DFT results

With r2SCAN+rVV10, we obtain for RuVSe4 in P1 a nearest-neighbour V–Se distance of 2.35 angstrom and a nearest-neighbour Ru–Se distance of 2.43 angstrom.

Calculations on the 193Ir Mössbauer spectrum of CaIrZn in Imma with r²SCAN yield an Ir quadrupole splitting of -4.91 mm/s, an EFG tensor eigenvalue Vzz for Ir of -31.8 ×10²¹ V/m² and a ηQ(Ir) of 0.03.

With r²SCAN, we obtain for the 197Au Mössbauer spectrum of Ca2AuGa7 in P4mm an Au quadrupole splitting of -2.13 mm/s, an EFG tensor eigenvalue Vzz for Au of -20.1 ×10²¹ V/m² and a ηQ(Au) of 0.00.

With r²SCAN, we obtain for Au-197 Mossbauer data on ScTiAu4Al2 in P4/mmm an Au quadrupole splitting of 0.23 mm/s, an EFG tensor eigenvalue Vzz for Au of 1.96 ×10²¹ V/m² and a ηQ(Au) of 0.88.